Simulation summary

[MS-PBEl] Ti3VS8 in Immm (remark: doubtful: it includes the strain energy of another functional's geometry): E_mix (ref. TiS2 and VS2, both P42/mnm) = 0.662 meV/atom
[optB86b-vdW+SOC] TiV3S8 in Immm (remark: doubtful: it includes the strain energy of another functional's geometry): E_mix (ref. TiS2 and VS2, both P42/mnm) = 10.28 meV/atom